compound	space group	theory	refractive index at long wavelengths	electronic permittivity	refractive index at 589 nm	birefringence at long wavelengths	birefringence at 589 nm	onset of direct absorption at 1 per μm [eV]
monoclinic KI$_{2}$	C2/m, no. 12	r2SCAN+rVV10 shifted to the HSE06 gap	2.21	4.90	2.83	1.261	2.482	2.40